First-principles data

* rhombohedral La2NiZnO6 (R-3), -1.5% [0001] uniaxial strain: DFT (PBEsol) energy relative to the unstrained cell 1.795 meV/atom, uniaxial stress, positive in tension -3.254 GPa
* orthorhombic Zn2Hg2S3Se (Pmm2), +1.6% [100] uniaxial strain: Stillinger-Weber (force field) energy relative to the unstrained cell 1.444 meV/atom, uniaxial stress, positive in tension 1.268 GPa
* orthorhombic W2MoSi6 (C222), -0.5% [001] uniaxial strain: MACE-MPA-0 (machine-learned potential) energy relative to the unstrained cell 0.430 meV/atom, uniaxial stress, positive in tension -2.029 GPa
* trigonal ordered CdS0.5Se0.5 (P3m1), under biaxial strain of +1.5% in the (0001) plane: DFT (PBEsol) energy relative to the unstrained cell 3.072 meV/atom
* monoclinic WSSe (Pm), under biaxial strain of -1.2% in the (001) plane: GFN1-xTB (tight binding) energy relative to the unstrained cell 3.588 meV/atom, mean in-plane stress, positive in tension -2.751 GPa
* rhombohedral Sc2InAl2N5 (R-3m), +1% [0001] uniaxial strain: DFT (PBEsol) energy relative to the unstrained cell 1.368 meV/atom, uniaxial stress, positive in tension 4.357 GPa
* monoclinic magnesium metasilicate (MgSiO3) (C2/m), under biaxial strain of +1% in the (001) plane: DFT (PBEsol) energy relative to the unstrained cell 1.320 meV/atom, mean in-plane stress, positive in tension 2.525 GPa
* Na2CaSnO4 (C2/m), -0.8% biaxial strain in the (010) plane: DFT-LDA (remark: doubtful: it includes the strain energy of another functional's geometry) energy relative to the unstrained cell -2.596 meV/atom
* orthorhombic Ti2CuAl (Cmmm), +2.4% [100] uniaxial strain: PET-OMat-S (machine-learned potential) energy relative to the unstrained cell 0.973 meV/atom, uniaxial stress, positive in tension 0.904 GPa
* zircon-type cerium(III) vanadate, under biaxial strain of -0.8% in the (100) plane: SevenNet-l3i5 (machine-learned potential) energy relative to the unstrained cell 1.464 meV/atom, mean in-plane stress, positive in tension -2.011 GPa
* monoclinic InGaScAlO6 (Cm), +3% [010] uniaxial strain: DFT (PBEsol) energy relative to the unstrained cell 7.254 meV/atom, uniaxial stress, positive in tension 7.061 GPa
* rutile (titanium(IV) oxide), under biaxial strain of -1% in the (001) plane: DFT-LDA energy relative to the unstrained cell 2.504 meV/atom, mean in-plane stress, positive in tension -4.026 GPa
* orthorhombic ScSbO4 (Cmmm), applied [001]–[010] shear of +5.4%: PET-OMat-S (machine-learned potential) energy relative to the unstrained cell 8.102 meV/atom, shear stress 3.866 GPa
* monoclinic Ga6N5P (Cm), ε_biax = +3% in the (001) plane, all other strains zero: GFN1-xTB (tight binding) energy relative to the unstrained cell 15.68 meV/atom, mean in-plane stress, positive in tension 5.377 GPa
* trigonal Tl2Ga2Se3Te (P3m1), uniaxial ε_[11-20] = +2.4%, ε_⊥ = 0: PBE+D3(BJ) energy relative to the unstrained cell 2.680 meV/atom, uniaxial stress, positive in tension 1.342 GPa
* Cu4Zn4AsP3 (P-43m), +1.5% biaxial strain in the (001) plane: DFT (PBE) (remark: doubtful) energy relative to the unstrained cell 1.441 meV/atom
* MnCoNi6 (Pmm2), +2% uniaxial strain along [010]: MEAM (force field) energy relative to the unstrained cell 2.955 meV/atom, uniaxial stress, positive in tension 4.100 GPa
* trigonal Au5Pd3Sn8 (P-3m1), under biaxial strain of +1.5% in the (0001) plane: PET-MAD-S 1.6 (machine-learned potential) energy relative to the unstrained cell 4.492 meV/atom, mean in-plane stress, positive in tension 2.151 GPa
* TaWMo2P4 (Amm2), +1% biaxial strain in the (001) plane: PET-OMat-S (machine-learned potential) energy relative to the unstrained cell 4.186 meV/atom, mean in-plane stress, positive in tension 4.355 GPa
* monoclinic ordered Ge0.25Si0.75O2 (C2/m), under biaxial strain of +0.75% in the (010) plane: rigid-ion Morse (force field) energy relative to the unstrained cell 1.226 meV/atom, mean in-plane stress, positive in tension 2.955 GPa
* high-temperature LaIr2Si2, -1% [001] uniaxial strain: DFT (PBE) energy relative to the unstrained cell 1.066 meV/atom, uniaxial stress, positive in tension -1.774 GPa
* hexagonal-diamond germanium, under biaxial strain of -2% in the (0001) plane: DFT (PBE) energy relative to the unstrained cell 9.767 meV/atom, mean in-plane stress, positive in tension -3.341 GPa
* tetragonal Sr3Ti2SnO9 (P4/mmm), uniaxial ε_[001] = -2.4%, ε_⊥ = 0: DFT (PBEsol) energy relative to the unstrained cell 8.494 meV/atom, uniaxial stress, positive in tension -9.135 GPa
* orthorhombic Ti2NbVO8 (Cmm2), +3.6% [010] uniaxial strain: MACE-MPA-0 (machine-learned potential) energy relative to the unstrained cell 10.08 meV/atom, uniaxial stress, positive in tension 7.663 GPa
* trigonal Ag6TeSe5 (P3m1), -1.5% [0001] uniaxial strain: PET-OMat-S (machine-learned potential) energy relative to the unstrained cell 1.268 meV/atom, uniaxial stress, positive in tension -0.977 GPa
* B4N3P (Cm), +1.5% biaxial strain in the (001) plane, other dimensions held: PET-OMat-S (machine-learned potential) energy relative to the unstrained cell 6.959 meV/atom, mean in-plane stress, positive in tension 9.631 GPa
* rhombohedral Cs2FCl (R-3m), ε_biax = +2.4% in the (0001) plane, all other strains zero: DFT (r2SCAN) energy relative to the unstrained cell 3.797 meV/atom, mean in-plane stress, positive in tension 0.855 GPa
* GeSi2O6 (C2), +2.4% biaxial strain in the (001) plane: SevenNet-l3i5 (machine-learned potential) energy relative to the unstrained cell 3.404 meV/atom, mean in-plane stress, positive in tension 1.642 GPa
* hexagonal gadolinium(III) oxide (P-3m1), under biaxial strain of -1% in the (0001) plane: LDA (VWN) (remark: doubtful: it includes the strain energy of another functional's geometry) energy relative to the unstrained cell -2.110 meV/atom
* InTeI, sheet, +0.75% uniaxial strain along the shortest lattice vector: SevenNet-l3i5+D3(BJ) (machine-learned potential) energy relative to the unstrained cell 0.100 meV/atom, uniaxial stress, positive in tension 0.080 N/m
* Sc2Se2Te, sheet, +2.4% equibiaxial in-plane strain: MACE-MPA-0+D3(BJ) (machine-learned potential) energy relative to the unstrained cell 9.176 meV/atom, mean in-plane stress, positive in tension 2.172 N/m
* monoclinic arsenic(III) selenide (As2Se3) (C2/m), -1% [001] uniaxial strain: PBE+D3(BJ) energy relative to the unstrained cell 0.374 meV/atom, uniaxial stress, positive in tension -0.488 GPa